{"formula": "gas-phase dissociative ionization e⁻ + Sn(CH2Ph)Cl3 → SnCl3 + CH2Ph⁺ + 2 e⁻", "xc": "B2GP-PLYP-D3(BJ)//ωB97X-D3(BJ)", "remark": "not checked against measurements", "thermochemical threshold energy at 0 K [eV]": 9.59}
{"formula": "electron-impact ion-pair formation of Li⁺ and I⁻ from gas-phase LiI", "xc": "CCSD(T)//ωB97X-D3(BJ)", "remark": "not checked against measurements", "thermochemical threshold energy at 0 K [eV]": 5.93}
{"formula": "the gas-phase dissociative ionization e⁻ + TaCl4(OMe) → TaCl4 + OCH3⁺ (rearranged) + 2 e⁻", "xc": "B2GP-PLYP-D3(BJ)//ωB97X-D3(BJ)", "remark": "not checked against measurements", "thermochemical threshold energy at 0 K [eV]": 11.43}
{"formula": "gas-phase dissociative ionization e⁻ + PH(NHMe)2 → P(NHMe)2 + H⁺ + 2 e⁻", "xc": "CCSD(T)//ωB97X-D3(BJ)", "remark": "not checked against measurements", "thermochemical threshold energy at 0 K [eV]": 16.91}
{"formula": "fragmentation of an isolated BH2(AsH3) molecule into BH2⁻ and AsH3 upon electron attachment", "xc": "ωB97M-V//ωB97X-D3(BJ)", "remark": "not checked against measurements; a ground state's spin is unsure; the neutral has a lower form", "thermochemical threshold energy at 0 K [eV]": 0.76}
{"formula": "the gas-phase dissociative ionization e⁻ + AlMe(OtBu) → AlMe + OtBu⁺ (rearranged) + 2 e⁻", "xc": "CCSD(T)//ωB97X-D3(BJ)", "remark": "not checked against measurements", "thermochemical threshold energy at 0 K [eV]": 9.39}
{"formula": "gas-phase electron-impact dissociative ionization GeO(OH) + e⁻ → OH⁺ + GeO + 2e⁻", "xc": "B2GP-PLYP-D3(BJ)//ωB97X-D3(BJ)", "remark": "not checked against measurements", "thermochemical threshold energy at 0 K [eV]": 14.30}
{"formula": "e + MnO(OH)2 → OH + MnO(OH)+ + 2e (dissociative ionization, gas phase)", "xc": "CCSD(T)//ωB97X-D3(BJ)", "remark": "not checked against measurements; some of this molecule's thresholds have a large triples correction; spin-contaminated", "thermochemical threshold energy at 0 K [eV]": 12.77}
{"formula": "gas-phase DEA channel AlH2(CH=CH2) + e⁻ → AlH2⁻ + C2H3", "xc": "r2SCAN-D4//ωB97X-D3(BJ)", "remark": "not checked against measurements", "thermochemical threshold energy at 0 K [eV]": 2.66}
{"formula": "gas-phase dissociative ionization e⁻ + Ru(dmbd)(CO)3 → Ru(CO)3⁺ + dmbd + 2 e⁻", "case": "dmbd: 2,3-dimethylbutadiene", "xc": "PBE0-D3(BJ)//ωB97X-D3(BJ)", "remark": "not checked against measurements", "thermochemical threshold energy at 0 K [eV]": 10.33}
{"formula": "the gas-phase dissociative electron attachment e⁻ + GaMe2(NHMe) → GaMe2 + NHMe⁻", "xc": "ωB97M-V//ωB97X-D3(BJ)", "remark": "not checked against measurements", "thermochemical threshold energy at 0 K [eV]": 3.27}
{"formula": "the gas-phase ion-pair formation e⁻ + PH2F → PH2⁺ + F⁻ + e⁻", "xc": "r2SCAN-D4//ωB97X-D3(BJ)", "remark": "not checked against measurements", "thermochemical threshold energy at 0 K [eV]": 11.48}
{"formula": "gas-phase dissociative electron attachment e⁻ + MeC≡CMe → CH3CCCH2⁻ + H", "case": "parent molecule: 2-butyne", "xc": "ωB97M-V//ωB97X-D3(BJ)", "remark": "not checked against measurements", "thermochemical threshold energy at 0 K [eV]": 3.16}
{"formula": "appearance of H⁺ from gaseous TaH2F2 under electron impact (co-products: TaHF2 + 2 e⁻)", "xc": "ωB97M-V//ωB97X-D3(BJ)", "remark": "not checked against measurements; a ground state's spin is unsure", "thermochemical threshold energy at 0 K [eV]": 16.54}
{"formula": "appearance of I⁺ from gaseous CCl2BrI under electron impact (co-products: CCl2Br + 2 e⁻)", "xc": "PBE0-D3(BJ)//ωB97X-D3(BJ)", "thermochemical threshold energy at 0 K [eV]": 11.89}
{"formula": "electron-attachment-induced fragmentation of vapor-phase CFBrI into CFI⁻ and neutral Br", "xc": "ωB97M-V//ωB97X-D3(BJ)", "remark": "not checked against measurements", "thermochemical threshold energy at 0 K [eV]": 0.38}
{"formula": "gas-phase dissociative ionization e⁻ + BCl(NEt2) → BCl + NEt2⁺ (rearranged) + 2 e⁻", "xc": "PBE0-D3(BJ)//ωB97X-D3(BJ)", "remark": "not checked against measurements", "thermochemical threshold energy at 0 K [eV]": 9.01}
{"formula": "gas-phase dissociative ionization e⁻ + Si(CH2tBu)Cl3 → Si(CH2tBu)Cl2 + Cl⁺ + 2 e⁻", "xc": "PBE0-D3(BJ)//ωB97X-D3(BJ)", "remark": "not checked against measurements", "thermochemical threshold energy at 0 K [eV]": 17.59}
{"formula": "gas-phase electron-impact dissociative ionization e + YOBr → YBr⁺ + O + 2e", "xc": "B2GP-PLYP-D3(BJ)//ωB97X-D3(BJ)", "remark": "not checked against measurements", "thermochemical threshold energy at 0 K [eV]": 13.15}
{"formula": "gas-phase dissociative ionization e⁻ + RuCp(CO)2 → RuCp(CO) + CO⁺ + 2 e⁻", "xc": "PBE0-D3(BJ)//ωB97X-D3(BJ)", "remark": "not checked against measurements", "thermochemical threshold energy at 0 K [eV]": 16.42}
{"formula": "fragmentation of an isolated Rh(OAc)2 molecule into Rh(OAc)⁻ and OAc upon electron attachment", "xc": "PBE0-D3(BJ)//ωB97X-D3(BJ)", "remark": "not checked against measurements; a ground state's spin is unsure", "thermochemical threshold energy at 0 K [eV]": 2.94}
{"formula": "gas-phase dissociative electron attachment e⁻ + GeMe2(tBu) → GeMe2 + tBu⁻", "xc": "PBE0-D3(BJ)//ωB97X-D3(BJ)", "remark": "not checked against measurements; a structure keeps a stray imaginary mode", "thermochemical threshold energy at 0 K [eV]": 1.93}
{"formula": "gas-phase ion-pair formation e⁻ + As(OEt)2 → As(OEt)⁻ + OEt⁺ (rearranged) + e⁻", "xc": "CCSD(T)//ωB97X-D3(BJ)", "remark": "not checked against measurements", "thermochemical threshold energy at 0 K [eV]": 8.51}
{"formula": "H⁻ production by DEA to gas-phase GeH3(SiH3) with GeH2(SiH3) as the neutral fragment", "xc": "B2GP-PLYP-D3(BJ)//ωB97X-D3(BJ)", "remark": "not checked against measurements", "thermochemical threshold energy at 0 K [eV]": 2.89}
{"formula": "electron-attachment-induced fragmentation of vapor-phase GaFBr2 into GaFBr⁻ and neutral Br", "xc": "B2GP-PLYP-D3(BJ)//ωB97X-D3(BJ)", "remark": "not checked against measurements", "thermochemical threshold energy at 0 K [eV]": 0.53}
{"formula": "e + AlH(SiH3) → SiH3 + AlH+ + 2e (dissociative ionization, gas phase)", "xc": "B2GP-PLYP-D3(BJ)//ωB97X-D3(BJ)", "remark": "not checked against measurements", "thermochemical threshold energy at 0 K [eV]": 9.66}
{"formula": "the gas-phase dissociative electron attachment e⁻ + MoCl4Br → MoCl4⁻ + Br", "xc": "ωB97M-V//ωB97X-D3(BJ)", "remark": "not checked against measurements; far from the other functionals", "thermochemical threshold energy at 0 K [eV]": -1.93}
{"formula": "gas-phase dissociative ionization e⁻ + OsMe3 → OsMe2 + CH3⁺ + 2 e⁻", "xc": "PBE0-D3(BJ)//ωB97X-D3(BJ)", "remark": "not checked against measurements", "thermochemical threshold energy at 0 K [eV]": 12.68}
{"formula": "the gas-phase dissociative ionization e⁻ + Zn(OH)(Me-amd) → Zn(OH) + Me-amd⁺ (rearranged) + 2 e⁻", "case": "Me-amd: N,N'-dimethylacetamidinato", "xc": "B2GP-PLYP-D3(BJ)//ωB97X-D3(BJ)", "remark": "not checked against measurements", "thermochemical threshold energy at 0 K [eV]": 11.84}
{"formula": "electron-attachment-induced fragmentation of vapor-phase MoBr(CO) into Mo(CO)⁻ and neutral Br", "xc": "r2SCAN-D4//ωB97X-D3(BJ)", "remark": "not checked against measurements; a ground state's spin is unsure", "thermochemical threshold energy at 0 K [eV]": 3.46}
{"formula": "electron-attachment-induced fragmentation of vapor-phase ZnHI into ZnH⁻ and neutral I", "xc": "B2GP-PLYP-D3(BJ)//ωB97X-D3(BJ)", "remark": "not checked against measurements", "thermochemical threshold energy at 0 K [eV]": 2.67}
{"formula": "the gas-phase ion-pair formation e⁻ + AlCpMe2 → AlMe2⁺ + Cp⁻ + e⁻", "xc": "r2SCAN-D4//ωB97X-D3(BJ)", "remark": "not checked against measurements", "thermochemical threshold energy at 0 K [eV]": 7.80}